ClPo (C2/m); HSE06+D3(BJ); atomic volume 29.1 Å³ per atom